When Ru2AlSi (space group No. 225) (uniaxial strain ε = +1% along [110]) is calculated with DFT (LDA), the mean density of states in a window of roughly ±0.2 eV centred on EF is 0.441 states/eV per atom and the ⟨vF⟩ is 5.955 10⁵ m/s. When Ta6MoRh (space group No. 65) (using the V6MoRh cell parameters) is calculated with DFT-r2SCAN, the mean density of states in a window of roughly ±0.2 eV centred on EF is 0.422 states/eV per atom. We ran DFT-r2SCAN on LaZnAl (space group No. 44) ((001) in-plane biaxial strain of +2%) and found that its mean density of states in a window of roughly ±0.2 eV centred on EF is 0.375 states/eV per atom, its elastic strain energy is 6.375 meV per atom and its mean in-plane stress σ∥ (positive = tensile) is 2.230 GPa. We ran DFT-PBEsol on Hg4SSe2Te (space group Cmmm) (on the lattice of Eu4SSe2Te) and found that its mean density of states in a window of roughly ±0.2 eV centred on EF is 0.651 states/eV per atom.